gas-phase dissociative ionization e⁻ + CH2FCH=CH2 → C2H3⁺ + CH2F + 2 e⁻, parent molecule: 3-fluoropropene by r²SCAN-D4//ωB97X-D3(BJ) => thermochemical threshold energy at 0 K 12.74 eV
gas-phase dissociative ionization e⁻ + BMe → B⁺ + CH3 + 2 e⁻ by PBE0-D3(BJ)//ωB97X-D3(BJ) (remark: not checked against measurements) => thermochemical threshold energy at 0 K 12.56 eV